Calculated properties

ωB97M-V//ωB97X-D3(BJ) run on the gas-phase dissociative electron attachment e⁻ + SiH2(PMe3) → SiH2⁻ + PMe3 (remark: not checked against measurements) finished: reaction threshold energy from thermochemistry at 0 K = 0.60 eV
PBE0-D3(BJ)//ωB97X-D3(BJ) run on reaction SiFClBr(g) + e⁻ → SiFBr⁺(g) + Cl⁻(g) + e⁻ (remark: not checked against measurements) finished: reaction threshold energy from thermochemistry at 0 K = 9.13 eV